Y2NiAu (Amm2) by DFT (r2SCAN) -> size of the Au NMR quadrupolar coupling C_Q 313 MHz, maximum gold nuclear quadrupole resonance (NQR) frequency 166 MHz
Rb₄AuO₄ (I4/m) by DFT (r2SCAN) -> size of the Au NMR quadrupolar coupling C_Q 96.5 MHz, maximum gold nuclear quadrupole resonance (NQR) frequency 48.3 MHz
RbK₃Au₂Bi₂ (Pm) by r²SCAN+rVV10 -> size of the Au NMR quadrupolar coupling C_Q 572 MHz, maximum gold nuclear quadrupole resonance (NQR) frequency 286 MHz
BaIrAuSb₂ (P4/nmm) by r²SCAN+rVV10 -> size of the Ir NMR quadrupolar coupling C_Q 188 MHz, maximum iridium nuclear quadrupole resonance (NQR) frequency 93.9 MHz, V_zz at the Au nucleus -9.57 ×10²¹ V/m², EFG asymmetry parameter η at the Au site 0.00, size of the Au NMR quadrupolar coupling C_Q 127 MHz, maximum gold nuclear quadrupole resonance (NQR) frequency 63.3 MHz
La₃RuPt₂Sn₃ (P6̄2m) by DFT (r2SCAN) -> size of the Ru NMR quadrupolar coupling C_Q 13.6 MHz, maximum ruthenium nuclear quadrupole resonance (NQR) frequency 4.09 MHz, V_zz at the Pt nucleus 45.0 ×10²¹ V/m², EFG asymmetry parameter η at the Pt site 0.00
PdAu₂Sb₆ (P3̄1m) by r²SCAN+rVV10 -> size of the Au NMR quadrupolar coupling C_Q 33.9 MHz, maximum gold nuclear quadrupole resonance (NQR) frequency 17.0 MHz
Ca₅GaAl₂ (I4/mcm) by DFT (r2SCAN) -> size of the Al NMR quadrupolar coupling C_Q 9.22 MHz, maximum aluminum nuclear quadrupole resonance (NQR) frequency 2.76 MHz
LaPdIrO₆ (P3̄1c) by DFT (r2SCAN) -> size of the Ir NMR quadrupolar coupling C_Q 543 MHz, maximum iridium nuclear quadrupole resonance (NQR) frequency 271 MHz
Sc₂IrGa₆ (Cmmm) by DFT (r2SCAN) -> size of the Ir NMR quadrupolar coupling C_Q 243 MHz, maximum iridium nuclear quadrupole resonance (NQR) frequency 131 MHz
NiIrCu₂ (P4mm) by DFT (r2SCAN) -> size of the Ni NMR quadrupolar coupling C_Q 0.822 MHz, maximum nickel nuclear quadrupole resonance (NQR) frequency 0.411 MHz, V_zz at the Ir nucleus 2.29 ×10²¹ V/m², EFG asymmetry parameter η at the Ir site 0.00
LiHgZn₂F₈ (Cmmm) by DFT (r2SCAN) -> size of the Hg NMR quadrupolar coupling C_Q 147 MHz, maximum mercury nuclear quadrupole resonance (NQR) frequency 84.0 MHz
Sr₂AuAl₄Si₃ (P4̄m2) by DFT (r2SCAN) -> size of the Au NMR quadrupolar coupling C_Q 315 MHz, maximum gold nuclear quadrupole resonance (NQR) frequency 157 MHz
MnFe₁₄Ir (Cmmm) by DFT (r2SCAN) -> size of the Ir NMR quadrupolar coupling C_Q 52.8 MHz, maximum iridium nuclear quadrupole resonance (NQR) frequency 29.7 MHz
SrIrGa (P6̄m2) by DFT (r2SCAN) -> size of the Ir NMR quadrupolar coupling C_Q 208 MHz, maximum iridium nuclear quadrupole resonance (NQR) frequency 104 MHz
ThAl (Cmcm) by DFT (r2SCAN) -> size of the Al NMR quadrupolar coupling C_Q 2.20 MHz, maximum aluminum nuclear quadrupole resonance (NQR) frequency 0.660 MHz
Ba₂Rh₃Ir₂B₄ (Fmmm) by DFT (r2SCAN) -> size of the Ir NMR quadrupolar coupling C_Q 679 MHz, maximum iridium nuclear quadrupole resonance (NQR) frequency 339 MHz